Computed values

## hydroxylated (101) face of α-cristobalite SiO₂ with 4.9 OH nm⁻² present as single silanols, band of the antisymmetric Si-O stretch of O bonded to two Si (2 modes per cell) at the reacting site after the step O-H* + SiPh(OMe)3 → O-SiPh(OMe)2* + MeOH, A_cell = 1.6 nm²
r²SCAN+rVV10 results
remark: not checked against measurements; the product may have lower forms
IR intensity per cell with the field normal to the surface: 290 km/mol

## β-Si₃N₄(0001) functionalized with NH₂ at 6.0/nm² and NH at 6.0/nm², band of the antisymmetric C-H stretch of CH2 bonded to two C (mixed with the antisymmetric C-H stretch of CH3 bonded to C; one mode per cell) at the reacting site after the step N-H* + Si(nPr)(OMe)3 → N-Si(nPr)(OMe)2* + MeOH, A_cell = 1.5 nm²
DFT (PBEsol) results
remark: not checked against measurements; the product may have lower forms
IR intensity per cell with the field normal to the surface: 1.0 km/mol

## (110)-oriented silicon with hydrogen surface termination outside the reaction site, band of the bend of SiH bonded to three Si (2 modes per cell) beside the reacting site before the step Si2H6(g) → SiH3* + SiH3* (at two bonded surface atoms (bare Si and bare Ge)), A_cell = 1.3 nm²
DFT (PBEsol) results
remark: not checked against measurements; rough, from few k-points
per-cell infrared absorption intensity summed over x and y in the surface plane: 570 km/mol